According to r²SCAN, CdP2 (Pna2_1, no. 33) (uniaxially strained by -1.5% along [010], zero transverse strain) has a static permittivity of 10.